Simulation summary

compound  space group  case  method  remark  result
C<sub>16</sub>H<sub>22</sub>Br<sub>6</sub>F<sub>2</sub>N<sub>2</sub>Sn  P-1  -  HSE06+D3(BJ)  doubtful: the cell isn't fully relaxed  bulk modulus 10 GPa
BiSbO<sub>4</sub> (bismuth antimonate)  I4<sub>1</sub>/amd  with the lattice vectors of BiVO<sub>4</sub>  DSH  -  calculated smallest direct gap 4.119 eV